First-principles data

1. La3Rh3Zn (space group Cmcm, no. 63): r²SCAN per-atom electron population of the occupied La(5d) states 2.2, band center ε_5d − E_F of occupied La states -2.16 eV, per-atom electron population of the occupied La(4f) states 0.2, band center ε_4f − E_F of occupied La states -1.92 eV, per-atom electron population of the occupied Rh(4d) states 8.4, band center ε_4d − E_F of occupied Rh states -2.28 eV
2. Sr2CaPN (space group P4/mmm, no. 123): r²SCAN per-atom electron population of the occupied P(3p) states 4.9, occupied P 3p band centre relative to the VBM -1.64 eV, per-atom electron population of the occupied N(2p) states 4.9, occupied N 2p band centre relative to the VBM -1.42 eV
3. Ti2NiPdGe2 (space group Pm, no. 6): r²SCAN per-atom electron population of the occupied Ge(4s) states 1.4, occupied Ge 4s band centre relative to the VBM -8.92 eV, per-atom electron population of the occupied Ge(4p) states 3.3, occupied Ge 4p band centre relative to the VBM -2.91 eV
4. Cr5Te2Se6 (space group C2/m, no. 12): r²SCAN per-atom electron population of the occupied Cr(3d) states 4.8, band center ε_3d − E_F of occupied Cr states -2.25 eV, per-atom electron population of the occupied Te(5s) states 1.8, band center ε_5s − E_F of occupied Te states -11.07 eV, per-atom electron population of the occupied Te(5p) states 4.4, band center ε_5p − E_F of occupied Te states -2.58 eV
5. C10H11AuIN3 (space group P-1, no. 2): r2SCAN+rVV10 per-atom electron population of the occupied H(1s) states 0.7, occupied H 1s band centre relative to the VBM -6.56 eV, per-atom electron population of the occupied I(5p) states 5.5, occupied I 5p band centre relative to the VBM -1.75 eV
6. CaGe2VO6 (space group C2/c): r2SCAN+U per-atom electron population of the occupied Ge(4s) states 0.5, occupied Ge 4s band centre relative to the VBM -10.31 eV, per-atom electron population of the occupied Ge(4p) states 1.0, occupied Ge 4p band centre relative to the VBM -7.32 eV, per-atom electron population of the occupied V(3d) states 3.5, occupied V 3d band centre relative to the VBM -0.90 eV
7. B3N3H3Br3 (space group Pnma, no. 62): r2SCAN+rVV10 per-atom electron population of the occupied Br(4p) states 5.2, occupied Br 4p band centre relative to the VBM -1.35 eV
8. Hf2(PO4)2(SO4) (space group Cc, no. 9): r²SCAN per-atom electron population of the occupied Hf(5d) states 1.7, occupied Hf 5d band centre relative to the VBM -4.15 eV, per-atom electron population of the occupied P(3p) states 1.0, occupied P 3p band centre relative to the VBM -4.98 eV, per-atom electron population of the occupied S(3p) states 1.2, occupied S 3p band centre relative to the VBM -7.01 eV
9. Sc6Ga5Al (space group Immm, no. 71): r²SCAN per-atom electron population of the occupied Sc(3d) states 1.9, band center ε_3d − E_F of occupied Sc states -2.01 eV, per-atom electron population of the occupied Ga(4s) states 1.2, band center ε_4s − E_F of occupied Ga states -6.85 eV, per-atom electron population of the occupied Ga(4p) states 2.4, band center ε_4p − E_F of occupied Ga states -2.79 eV
10. RbBiBe2F8 (space group R32, no. 155): r²SCAN per-atom electron population of the occupied Rb(4p) states 6.0, occupied Rb 4p band centre relative to the VBM -6.44 eV, per-atom electron population of the occupied Bi(6s) states 1.9, occupied Bi 6s band centre relative to the VBM -6.93 eV, per-atom electron population of the occupied Bi(6p) states 0.9, occupied Bi 6p band centre relative to the VBM -4.11 eV
11. K3PuSb2Se6 (space group C2/m, no. 12): r2SCAN+rVV10 per-atom electron population of the occupied K(3p) states 6.0, occupied K 3p band centre relative to the VBM -14.10 eV, per-atom electron population of the occupied Pu(6d) states 2.0, per-atom electron population of the occupied Pu(5f) states 5.3, occupied Pu 5f band centre relative to the VBM -0.55 eV, per-atom electron population of the occupied Sb(5s) states 2.0
12. Na3Cr(PO4)2 (space group C2/m, no. 12): r2SCAN+U per-atom electron population of the occupied Cr(3d) states 4.0, occupied Cr 3d band centre relative to the VBM -2.23 eV, per-atom electron population of the occupied P(3p) states 1.1, occupied P 3p band centre relative to the VBM -5.49 eV, per-atom electron population of the occupied O(2p) states 5.1, occupied O 2p band centre relative to the VBM -3.23 eV
13. C12H19NO6 (space group P2_1, no. 4): r2SCAN+rVV10 per-atom electron population of the occupied C(2p) states 2.6, occupied C 2p band centre relative to the VBM -5.46 eV, per-atom electron population of the occupied H(1s) states 0.6, occupied H 1s band centre relative to the VBM -5.73 eV, per-atom electron population of the occupied O(2p) states 4.5, occupied O 2p band centre relative to the VBM -4.37 eV
14. HfNiPtAl (space group F-43m, no. 216): r²SCAN per-atom electron population of the occupied Al(3p) states 2.5, band center ε_3p − E_F of occupied Al states -3.93 eV
15. Y3SnTe2 (space group C2/c, no. 15): r2SCAN+rVV10 per-atom electron population of the occupied Te(5s) states 1.6, band center ε_5s − E_F of occupied Te states -12.67 eV, per-atom electron population of the occupied Te(5p) states 4.5, band center ε_5p − E_F of occupied Te states -4.35 eV
16. Ag2PbP2O7 (space group P-1): r²SCAN per-atom electron population of the occupied P(3p) states 1.1, occupied P 3p band centre relative to the VBM -5.89 eV, per-atom electron population of the occupied O(2p) states 5.0, occupied O 2p band centre relative to the VBM -3.66 eV
17. LaNiN (space group P4_2/mmc, no. 131): r²SCAN per-atom electron population of the occupied La(5d) states 1.8, band center ε_5d − E_F of occupied La states -2.99 eV, per-atom electron population of the occupied La(4f) states 0.2, band center ε_4f − E_F of occupied La states -2.32 eV, per-atom electron population of the occupied Ni(3d) states 8.7, band center ε_3d − E_F of occupied Ni states -2.03 eV
18. C3H6N8O3 (space group P2_1/c, no. 14): r2SCAN+rVV10 per-atom electron population of the occupied N(2p) states 3.2, occupied N 2p band centre relative to the VBM -5.17 eV
19. Y3Ag3HfSe8 (space group R-3m): r2SCAN+rVV10 per-atom electron population of the occupied Ag(4d) states 9.9, occupied Ag 4d band centre relative to the VBM -3.09 eV, per-atom electron population of the occupied Y(4d) states 1.8, per-atom electron population of the occupied Hf(5d) states 2.5, per-atom electron population of the occupied Se(4p) states 4.7, occupied Se 4p band centre relative to the VBM -2.54 eV
20. V3MoRu2 (space group Cmmm): r²SCAN per-atom electron population of the occupied V(3d) states 3.8, band center ε_3d − E_F of occupied V states -2.65 eV, per-atom electron population of the occupied Mo(4d) states 5.4, band center ε_4d − E_F of occupied Mo states -2.84 eV, per-atom electron population of the occupied Ru(4d) states 7.3, band center ε_4d − E_F of occupied Ru states -3.51 eV
21. C15H12BrN3O (space group P-1, no. 2): r2SCAN+rVV10 per-atom electron population of the occupied C(2p) states 2.8, occupied C 2p band centre relative to the VBM -4.93 eV, per-atom electron population of the occupied H(1s) states 0.7, occupied H 1s band centre relative to the VBM -5.66 eV, per-atom electron population of the occupied O(2p) states 4.6, occupied O 2p band centre relative to the VBM -3.45 eV
22. Sr12Co10O27 (space group P1, no. 1): r2SCAN+U per-atom electron population of the occupied Co(3d) states 7.1, occupied Co 3d band centre relative to the VBM -2.96 eV, per-atom electron population of the occupied O(2p) states 5.1, occupied O 2p band centre relative to the VBM -2.79 eV
23. Cu19Ge16 (space group P1, no. 1): r²SCAN per-atom electron population of the occupied Cu(3d) states 9.7, band center ε_3d − E_F of occupied Cu states -3.78 eV, per-atom electron population of the occupied Ge(4s) states 1.7, band center ε_4s − E_F of occupied Ge states -8.49 eV, per-atom electron population of the occupied Ge(4p) states 2.9, band center ε_4p − E_F of occupied Ge states -3.67 eV
24. Mg2InGa3 (space group C2/c): r²SCAN per-atom electron population of the occupied In(5s) states 1.3, band center ε_5s − E_F of occupied In states -5.27 eV, per-atom electron population of the occupied In(5p) states 2.4, band center ε_5p − E_F of occupied In states -3.37 eV, per-atom electron population of the occupied Ga(4s) states 1.4, band center ε_4s − E_F of occupied Ga states -5.58 eV